Computed values

Task: estimate the DFT-r2SCAN result for LaFe8Sc15S32 (space group #166) (remark: the magnetic order is undecided).
Answer: net spin moment 0.0 Bohr magnetons per atom

Task: estimate the r2SCAN+rVV10 result for Ca3Mg2As2Te2 (space group #164).
Answer: net spin moment 0.0 Bohr magnetons per atom

Task: estimate the r2SCAN+U result for Li4Fe4V4O15(OH) (space group #1) (remark: the magnetic order is undecided).
Answer: net spin moment 0.0 Bohr magnetons per atom

Q: What does HSE06+D3 give for ordered Mg0.5Zn0.5Te (space group #122)?
A: The net spin moment is 0.0 Bohr magnetons per atom.

Q: What does DFT-r2SCAN give for Cs2RbYH6 (space group #225)?
A: The net spin moment is 0.0 Bohr magnetons per atom.

Q: What does r2SCAN+rVV10 give for LiB4N4 (space group #12)?
A: The net spin moment is 0.0 Bohr magnetons per atom.

Q: What does HSEsol give for TlMg3Zn8Te12 (space group P1)?
A: The net spin moment is 0.0 Bohr magnetons per atom.

Task: estimate the DFT-r2SCAN result for Cu23Au7Tl2 (space group #139).
Answer: net spin moment 0.0 Bohr magnetons per atom

Q: What does DFT-r2SCAN give for NaHg2InS4 (space group #121)?
A: The net spin moment is 0.0 Bohr magnetons per atom.

Task: estimate the r2SCAN+rVV10 result for SrCaNCl (space group #11).
Answer: net spin moment 0.0 Bohr magnetons per atom

Q: What does r2SCAN+rVV10 give for Cs6Sc8O15 (space group #12)?
A: The net spin moment is 0.0 Bohr magnetons per atom.

Q: What does DFT-r2SCAN give for LuYGe2 (space group #38)?
A: The net spin moment is 0.0 Bohr magnetons per atom.

Task: estimate the DFT-r2SCAN result for Lu2OF4 (space group #26).
Answer: net spin moment 0.0 Bohr magnetons per atom

Q: What does DFT-HSE06 give for ZnAlAsS (space group #160)?
A: The net spin moment is 0.0 Bohr magnetons per atom.

Q: What does r2SCAN+rVV10 give for Nb3MoTe2 (space group #99)?
A: The net spin moment is 0.0 Bohr magnetons per atom.

Q: What does DFT-r2SCAN give for Si9O17 (space group P31)?
A: The net spin moment is 0.0 Bohr magnetons per atom.

Q: What does DFT-HSE06 give for Mg2Sn3O8 (space group #212)?
A: The net spin moment is 0.0 Bohr magnetons per atom.

Q: What does DFT-r2SCAN give for ZnSi2N2 (space group P-3m1)?
A: The net spin moment is 0.0 Bohr magnetons per atom.

Q: What does r2SCAN+rVV10 give for K2H2C(CO3) (space group #2)?
A: The net spin moment is 0.0 Bohr magnetons per atom.

Task: estimate the DFT-r2SCAN result for Ca8Au3Si12 (space group Amm2).
Answer: net spin moment 0.0 Bohr magnetons per atom

Task: estimate the r2SCAN+rVV10 result for Hg3Zn3Se4S2 (space group #122).
Answer: net spin moment 0.0 Bohr magnetons per atom

Q: What does DFT-r2SCAN give for Ni2GaSi3 (space group #166)?
A: The net spin moment is 0.0 Bohr magnetons per atom.

Task: estimate the r2SCAN+D4 result for La5Au2Bi3Sb2 (space group #164).
Answer: net spin moment 0.0 Bohr magnetons per atom

Q: What does r2SCANh give for TiSn3O8 (space group #71)?
A: The net spin moment is 0.0 Bohr magnetons per atom.